Calculated properties

## VNi$_{2}$Si$_{3}$ (space group P$\bar{4}$m2, No. 115), neutral Si antisite on the vanadium site ($\mathrm{Si_{V}}$), relative to the pure elements, supercell of 24 atoms
OFR2 results
remark: doubtful: it includes the strain energy of another functional's geometry
defect formation energy: 0.08 eV

## LiAgAl$_{2}$S$_{4}$ (space group I$\bar{4}$2m, No. 121), neutral S vacancy ($\mathrm{V_{S}}$), relative to the pure elements, supercell of 40 atoms
DFT-HSE06 results
defect formation energy: 3.42 eV

## CdHgZnS$_{3}$ (space group P3m1, No. 156), neutral interstitial Cu ($\mathrm{Cu_{i}}$), relative to the pure elements, supercell of 24 atoms
DFT-r2SCAN results
defect formation energy: 1.59 eV

## Sc$_{2}$HfIr$_{2}$ (space group P$\bar{3}$m1, No. 164), neutral interstitial B ($\mathrm{B_{i}}$), relative to the pure elements, supercell of 45 atoms
rev-vdW-DF2 results
remark: doubtful: it includes the strain energy of another functional's geometry
defect formation energy: 1.05 eV

## Y$_{2}$IrPt$_{3}$Al$_{4}$ (space group P$\bar{4}$m2, No. 115), neutral Y vacancy ($\mathrm{V_{Y}}$), relative to the pure elements, supercell of 40 atoms
DFT-r2SCAN results
defect formation energy: 4.18 eV

## Sc$_{2}$GaAl$_{2}$N$_{5}$ (space group R3m, No. 160), neutral Al vacancy ($\mathrm{V_{Al}}$) (site 1 of 2), relative to the pure elements, supercell of 40 atoms
r²SCAN+D3(BJ) results
defect formation energy: 8.46 eV

## Mg$_{2}$Zn$_{5}$STe$_{6}$ (space group R3m, No. 160), neutral Te vacancy ($\mathrm{V_{Te}}$) (site 2 of 6), relative to the pure elements, supercell of 42 atoms
optPBE-vdW results
remark: doubtful: it includes the strain energy of another functional's geometry
defect formation energy: 2.80 eV

## TaTe$_{2}$H (space group R3m, No. 160), neutral H vacancy ($\mathrm{V_{H}}$), relative to the pure elements, supercell of 28 atoms
PET-OMat-S+D3(BJ) (machine-learned potential) results
defect formation energy: 0.55 eV

## Hg7ZnTe8 (space group Amm2), neutral Te vacancy (site 4 of 5), 32-atom cell, from the pure elements
DFT-PBEsol results
defect formation energy: 1.57 eV

## HfSn$_{3}$S$_{4}$Se$_{4}$ (space group P3m1, No. 156), neutral Hf antisite on the Sn site ($\mathrm{Hf_{Sn}}$) (site 1 of 3), relative to the pure elements, supercell of 36 atoms
vdW-DF2 results
remark: doubtful: it includes the strain energy of another functional's geometry
defect formation energy: -3.67 eV

## CoGa$_{2}$Al$_{6}$ (space group P31m, No. 157), neutral Al antisite on the Ga site ($\mathrm{Al_{Ga}}$), relative to the pure elements, supercell of 54 atoms
SevenNet-l3i5 (machine-learned potential) results
defect formation energy: 0.23 eV

## Y$_{2}$Pt$_{3}$CuGe$_{4}$ (space group P$\bar{4}$m2, No. 115), neutral Y antisite on the Pt site ($\mathrm{Y_{Pt}}$) (5-fold site), relative to the pure elements, supercell of 30 atoms
DFT-r2SCAN results
defect formation energy: 2.89 eV